First-principles data

At the DFT-r2SCAN level, TaNiCu in P6̄m2 shows a Ta-5d N(E_F) per eV per Ta atom of 0.90, a Ni-3d N(E_F) per eV per Ni atom of 0.65 and a Cu-3d N(E_F) per eV per Cu atom of 0.093. According to DFT-r2SCAN, In5Se in C2/m has an In-5s N(E_F) per eV per In atom of 0.085, an In-5p N(E_F) per eV per In atom of 0.28 and a Se-4p N(E_F) per eV per Se atom of 0.16.